Simulation summary

Compound & Symmetry & System & Method & Remark & Result \\
\hline
Cr3N & P6322 & (11-20) surface, 4.6 Å film & HSE12s & - & work function 4.20 eV \\
PdWP2 & P63/mmc & Se substituting for P, 1 in 16 & PBEsol & - & density of states within about 0.4 eV of the Fermi level 0.293 states/eV per atom \\
intermetallic NiAgAl3 & P3m1, #156 & neutral Ag-on-Ni antisite, supercell size: 45 atoms, reference: pure elements & r2SCAN+rVV10 & - & formation energy 1.87 eV \\
titanium bismuth arsenide Ti6Bi2As & P31m, #157 & - & TPSS & - & density of states within about 0.4 eV of the Fermi level 0.968 states/eV per atom \\
CoCsC4O4 & I-4, #82 & neutral Co vacancy, supercell size: 40 atoms, reference: pure elements & r2SCAN+rVV10 & doubtful: the cell isn't fully relaxed & formation energy 5.18 eV \\
tantalum tungsten molybdenum sulfide TaW2MoS8 & P1, #1 & - & optB88-vdW & - & density of states within about 0.4 eV of the Fermi level 0.264 states/eV per atom \\
intermetallic SrPd2InSn (100) & P4/nmm, #129 & thickness t = 4.7 Å & TASK & - & density of states within about 0.2 eV of the Fermi level 0.553 states/eV per atom \\
rock salt CaO & - & substitutional Sn impurity at the Ca site, 1 in every 16 substituted & PBEsol & - & substitution energy 4.40 eV \\
intermetallic Ti2Ta4Nb (010) & P-1, #2 & thickness t = 12.2 Å & HSE12s & doubtful: it includes the strain energy of another functional's geometry & surface energy 2.65 J/m² \\
intermetallic Nb6Mo5Al (001) & Immm, #71 & thickness t = 13.6 Å & HSE06 & doubtful: it includes the strain energy of another functional's geometry & surface energy 2.99 J/m² \\
CrAl7 & Fm-3m & neutral N interstitial, 32-atom cell & r2SCAN & - & density of states within about 0.4 eV of the Fermi level 0.374 states/eV per atom; spin polarisation near the Fermi level 2.21 %; largest spin moment on one atom 3.243 μB \\
Ta4V3Rh & P4/mmm & - & r2SCAN & - & lattice constant a 4.442 Å; lattice constant c 6.319 Å \\